Simulation summary

transition-state theory on rev-vdW-DF2//r2SCAN+rVV10 gives the reaction [C7H5O2]* + Hf(NMe2)4 → NMe2* + [C7H5O2]Hf(NMe2)3* (Hf(NMe2)4 = tetrakis(dimethylamido)hafnium) at a full inhibitor layer of benzoic acid (bound by PhCOOH + OH* → C7H5O2* + H2O; 5.0 per nm²), less one molecule per cell, on amorphous HfO2 with 6.7 OH per 100 Å² of surface (1.19 nm² cell, gas at 10 Pa) (remark: not checked against measurements; from a constrained structure, not a true saddle; one patch of a glass that a learned potential made; the final products' energy is unknown; with estimated vibrations) a log10(net TOF / s⁻¹) at 150 °C, without competing reactions of -49.1, a log10(net TOF / s⁻¹) at 250 °C, without competing reactions of -41.2 and a log10(net TOF / s⁻¹) at 350 °C, without competing reactions of -35.8.
transition-state theory on rev-vdW-DF2//r2SCAN+rVV10 gives the reaction [C8H17O3P]H* + Ru(EtCp)2 → [C8H17O3P]Ru(EtCp)* + EtCpH (Ru(EtCp)2 = bis(ethylcyclopentadienyl)ruthenium) at a full inhibitor layer of octylphosphonic acid (bound by OctPO3H2 + OH* → PC8H18O3* + H2O; 4.1 per nm²) on amorphous SiO2 with 4.1 OH per 100 Å² of surface (1.45 nm² cell, gas at 10 Pa) (remark: not checked against measurements; from a constrained structure, not a true saddle; one patch of a glass that a learned potential made; the final products' energy is unknown; the slab has a lower form; with estimated vibrations) a log10(net TOF / s⁻¹) at 150 °C, without competing reactions of -64.6, a log10(net TOF / s⁻¹) at 250 °C, without competing reactions of -52.9 and a log10(net TOF / s⁻¹) at 350 °C, without competing reactions of -44.9.